Calculated properties

Calculations on SrPd2Ge2 (I4/mmm) with r2SCAN yield a logarithmic moment ω_log of the Eliashberg spectral function at the r2SCAN level of 9.1 meV, a λL (clean limit, r2SCAN) of 48 nm, a coherence length ξ of the defect-free superconductor calculated with the r2SCAN functional of 150 nm, a superconducting gap variation over the Fermi surface (r2SCAN) of 49 % and a λep⟨(ħω)²⟩ with the r²SCAN functional of 117 meV².